Simulation summary

Compound & Case & Functional & Remark & Isotropic hyperfine coupling A$_{iso}$ of the ⁷³Ge nucleus [MHz] & b(⁷³Ge) (hyperfine tensor with A∥ = a + 2b) [MHz] \\
\hline
diamond-cubic Ge & In-vacancy pair ($\mathrm{In_{Ge}}$–$\mathrm{V_{Ge}}$), at the measured lattice, charge 0, spin 1/2, about C2h symmetry, nucleus: Ge with 4 Ge at 2.45 to 2.49 Å, 2.49 Å from the atom with the most spin, mean of 2 alike & hybrid DFT (HSE06) & probably depends on the cell's size; sensitive to the k-mesh; rough, as it's sensitive to the k-mesh; the isotropic part lacks core polarization & -7.17 & -0.33 \\